{"compound": "uncovered (111) face of CoSi₂ with a terminal silicon–cobalt–silicon trilayer", "system": "Sn atom (in Cl2Sn; bonded to 2 Cl, and to Co of the surface) of reacted SnCl4 (split into Cl2Sn (on Co and Si) and 2 × Cl (on Co and Si)), adsorption density 0.91 nm⁻²", "method": "PBEsol ΔSCF on r2SCAN+rVV10 geometries", "remark": "its lab check passed, but had no case like this; its calibration, in a metal, may not carry over; other products may be lower", "binding energy of the Sn 3d5/2 photoemission line (zero at the Fermi level, calibrated using one measured line) [eV]": 485.78}